Computed values

1. Ti₂TaSi₆ (C222), (001) facet, 19.6 Å thick layer: PET-OMat-S (machine-learned potential) surface energy γ 1.63 J/m^2
2. CrNi₁₄Cu (P4/mmm), Bᵢ[0], 32-atom simulation cell, with respect to the elemental phases: DFT-PBEsol E_form -0.05 eV
3. Mg2Cd3Te5 (Imm2): WC (remark: doubtful: it includes the strain energy of another functional's geometry) ΔH_f -0.52 eV atom⁻¹
4. Ga₂AlIn₃N₆ (P1): MACE-MPA-0+D3(BJ) (machine-learned potential) ΔH_f -0.45 eV atom⁻¹